## a-HfO₂ with F coverage of 6.7 nm⁻², surface Hf atom (bonded to 5 F and 2 O; 1.7 Å below the adsorbate-free surface's top heavy atom) beside reacted XeF2 (split into Xe (with no bond to the surface) and 2 × F (on Hf)), coverage 0.84 per nm²
r²SCAN ΔSCF on r²SCAN+rVV10 geometries results
remark: its lab check passed, but had no case like this; one small patch, and a learned potential made the glass; the surface is metastable, as it has a lower form; other products may be lower; less sure for a transition metal in a compound
Hf 4f7/2 binding energy shift relative to the substrate peak: 2.14 eV
initial-state contribution to the Hf 4f7/2 core-level shift relative to the substrate peak: 1.41 eV
final-state component of the Hf 4f7/2 CLS (referenced to the substrate line): 0.73 eV